DFT results

compound  symmetry  case  functional  result
YBr3  Cmcm, No. 63  -  the Bethe-Salpeter equation (on r2SCAN's bands)  binding energy of the lowest singlet exciton by the Bethe-Salpeter equation 0.592 eV; height of the first bright exciton above the lowest singlet 150 meV; total oscillator strength of the first bright exciton 0.14 per nm³; best-polarised oscillator strength of the first bright exciton 0.4 per nm³; height of the lowest singlet exciton above the lowest triplet 29.5 meV
ilmenite-type MgGeO3  -  -  the Bethe-Salpeter equation (on r2SCAN's bands)  binding energy of the lowest singlet exciton by the Bethe-Salpeter equation 0.422 eV; height of the first bright exciton above the lowest singlet 0.000 meV; separation of the lowest singlet from the first that isn't dark 0.000 meV
alpha-MgSO4  -  gap: G0W0  the Bethe-Salpeter equation (on r2SCAN's bands)  binding energy of the lowest singlet exciton by the Bethe-Salpeter equation 1.149 eV; height of the first bright exciton above the lowest singlet 1116 meV; separation of the lowest singlet from the first that isn't dark 654 meV; height of the lowest singlet exciton above the lowest triplet 473.2 meV
CaNb2O6  Pbcn, No. 60  gap: G0W0  the Bethe-Salpeter equation (on r2SCAN's bands)  binding energy of the lowest singlet exciton by the Bethe-Salpeter equation 1.101 eV; height of the first bright exciton above the lowest singlet 173 meV; separation of the lowest singlet from the first that isn't dark 2 meV; total oscillator strength of the first bright exciton 0.15 per nm³; best-polarised oscillator strength of the first bright exciton 0.5 per nm³; height of the lowest singlet exciton above the lowest triplet 79.7 meV
Na5O2Cl  R3m, No. 160  -  the Bethe-Salpeter equation (on r2SCAN's bands)  binding energy of the lowest singlet exciton by the Bethe-Salpeter equation 0.603 eV; height of the first bright exciton above the lowest singlet 0.000 meV; total oscillator strength of the first bright exciton 0.38 per nm³; best-polarised oscillator strength of the first bright exciton 0.6 per nm³; height of the lowest singlet exciton above the lowest triplet 49.8 meV
Tl2SiF6  Fm-3m, No. 225  -  the Bethe-Salpeter equation (on r2SCAN's bands)  binding energy of the lowest singlet exciton by the Bethe-Salpeter equation 0.897 eV; height of the first bright exciton above the lowest singlet 0.000 meV; total oscillator strength of the first bright exciton 12.73 per nm³; best-polarised oscillator strength of the first bright exciton 12.7 per nm³; height of the lowest singlet exciton above the lowest triplet 1014.3 meV
M-YTaO4  C2/c, No. 15  -  the Bethe-Salpeter equation (on r2SCAN's bands)  binding energy of the lowest singlet exciton by the Bethe-Salpeter equation 1.054 eV; height of the lowest singlet exciton above the lowest triplet 127.2 meV
Cs4K2(O2)3  Immm, No. 71  -  the Bethe-Salpeter equation (on r2SCAN's bands)  binding energy of the lowest singlet exciton by the Bethe-Salpeter equation 1.419 eV; height of the first bright exciton above the lowest singlet 102 meV; total oscillator strength of the first bright exciton 0.14 per nm³; best-polarised oscillator strength of the first bright exciton 0.4 per nm³; height of the lowest singlet exciton above the lowest triplet 749.9 meV
AlPO4  I-4, No. 82  -  the Bethe-Salpeter equation (on r2SCAN's bands)  binding energy of the lowest singlet exciton by the Bethe-Salpeter equation 1.534 eV; height of the first bright exciton above the lowest singlet 1362 meV
NaNbN2  Pna2_1, No. 33  -  the Bethe-Salpeter equation (on r2SCAN's bands)  binding energy of the lowest singlet exciton by the Bethe-Salpeter equation 0.376 eV; height of the first bright exciton above the lowest singlet 0.000 meV; separation of the lowest singlet from the first that isn't dark 0.000 meV; total oscillator strength of the first bright exciton 2.70 per nm³; best-polarised oscillator strength of the first bright exciton 8.1 per nm³; height of the lowest singlet exciton above the lowest triplet 80.6 meV
Mg2ScTaO6  R3  gap: HSE06  the Bethe-Salpeter equation (on r2SCAN's bands)  binding energy of the lowest singlet exciton by the Bethe-Salpeter equation 1.228 eV; height of the first bright exciton above the lowest singlet 0.000 meV; total oscillator strength of the first bright exciton 0.36 per nm³; best-polarised oscillator strength of the first bright exciton 1.1 per nm³; height of the lowest singlet exciton above the lowest triplet 223.5 meV
HgZnAsO4  P-1, No. 2  -  the Bethe-Salpeter equation (on r2SCAN's bands)  binding energy of the lowest singlet exciton by the Bethe-Salpeter equation 0.718 eV; height of the first bright exciton above the lowest singlet 0.000 meV; total oscillator strength of the first bright exciton 2.95 per nm³; best-polarised oscillator strength of the first bright exciton 8.9 per nm³; height of the lowest singlet exciton above the lowest triplet 520.2 meV
Rb2InBrCl2  P4/nmm, No. 129  -  the Bethe-Salpeter equation (on r2SCAN's bands)  binding energy of the lowest singlet exciton by the Bethe-Salpeter equation 0.445 eV; separation of the lowest singlet from the first that isn't dark 0.000 meV
KHf2(AsO4)3  R-3c, No. 167  gap: G0W0  the Bethe-Salpeter equation (on r2SCAN's bands)  binding energy of the lowest singlet exciton by the Bethe-Salpeter equation 1.134 eV; height of the first bright exciton above the lowest singlet 233 meV; separation of the lowest singlet from the first that isn't dark 233 meV; total oscillator strength of the first bright exciton 0.21 per nm³; best-polarised oscillator strength of the first bright exciton 0.3 per nm³; height of the lowest singlet exciton above the lowest triplet 327.0 meV
CrO3  Ama2, No. 40  -  the Bethe-Salpeter equation (on r2SCAN's bands)  binding energy of the lowest singlet exciton by the Bethe-Salpeter equation 1.666 eV; height of the first bright exciton above the lowest singlet 0.000 meV; total oscillator strength of the first bright exciton 0.18 per nm³; best-polarised oscillator strength of the first bright exciton 0.5 per nm³; height of the lowest singlet exciton above the lowest triplet 529.0 meV
K2PdH4  I4/mmm, No. 139  -  the Bethe-Salpeter equation (on r2SCAN's bands)  binding energy of the lowest singlet exciton by the Bethe-Salpeter equation 1.647 eV; height of the first bright exciton above the lowest singlet 467 meV; separation of the lowest singlet from the first that isn't dark 467 meV; total oscillator strength of the first bright exciton 1.86 per nm³; best-polarised oscillator strength of the first bright exciton 5.6 per nm³; height of the lowest singlet exciton above the lowest triplet 427.6 meV
TiOCl2  Imm2, No. 44  -  the Bethe-Salpeter equation (on r2SCAN's bands)  binding energy of the lowest singlet exciton by the Bethe-Salpeter equation 1.137 eV; height of the first bright exciton above the lowest singlet 887 meV; total oscillator strength of the first bright exciton 0.48 per nm³; best-polarised oscillator strength of the first bright exciton 1.4 per nm³; height of the lowest singlet exciton above the lowest triplet 74.2 meV
CsGeVO4  P3m1, No. 156  gap: G0W0  the Bethe-Salpeter equation (on r2SCAN's bands)  binding energy of the lowest singlet exciton by the Bethe-Salpeter equation 1.167 eV; height of the first bright exciton above the lowest singlet 0.000 meV; separation of the lowest singlet from the first that isn't dark 0.000 meV; total oscillator strength of the first bright exciton 0.59 per nm³; best-polarised oscillator strength of the first bright exciton 0.9 per nm³; height of the lowest singlet exciton above the lowest triplet 149.4 meV
Ca2NCl  R-3m  -  the Bethe-Salpeter equation (on r2SCAN's bands)  binding energy of the lowest singlet exciton by the Bethe-Salpeter equation 0.608 eV; height of the first bright exciton above the lowest singlet 53 meV; total oscillator strength of the first bright exciton 1.37 per nm³; best-polarised oscillator strength of the first bright exciton 2.1 per nm³
LiBO2  I-42d  gap: G0W0  the Bethe-Salpeter equation (on r2SCAN's bands)  binding energy of the lowest singlet exciton by the Bethe-Salpeter equation 0.669 eV; separation of the lowest singlet from the first that isn't dark 94 meV; height of the lowest singlet exciton above the lowest triplet 73.3 meV
CdIn2Cl6  P312, No. 149  -  the Bethe-Salpeter equation (on r2SCAN's bands)  binding energy of the lowest singlet exciton by the Bethe-Salpeter equation 0.529 eV; height of the first bright exciton above the lowest singlet 0.000 meV; total oscillator strength of the first bright exciton 0.69 per nm³; height of the lowest singlet exciton above the lowest triplet 231.3 meV
ScAlN2  P3m1  -  the Bethe-Salpeter equation (on r2SCAN's bands)  binding energy of the lowest singlet exciton by the Bethe-Salpeter equation 0.557 eV; height of the first bright exciton above the lowest singlet 69 meV; separation of the lowest singlet from the first that isn't dark 69 meV; total oscillator strength of the first bright exciton 3.84 per nm³; best-polarised oscillator strength of the first bright exciton 5.8 per nm³; height of the lowest singlet exciton above the lowest triplet 72.5 meV
Ga(NH2)F2  Amm2, No. 38  -  the Bethe-Salpeter equation (on r2SCAN's bands)  binding energy of the lowest singlet exciton by the Bethe-Salpeter equation 0.922 eV; height of the first bright exciton above the lowest singlet 0.000 meV; total oscillator strength of the first bright exciton 3.58 per nm³; best-polarised oscillator strength of the first bright exciton 10.7 per nm³; height of the lowest singlet exciton above the lowest triplet 231.6 meV
SiCl2  Pnma, No. 62  -  the Bethe-Salpeter equation (on r2SCAN's bands)  binding energy of the lowest singlet exciton by the Bethe-Salpeter equation 1.105 eV; height of the first bright exciton above the lowest singlet 1 meV; total oscillator strength of the first bright exciton 1.61 per nm³; height of the lowest singlet exciton above the lowest triplet 230.0 meV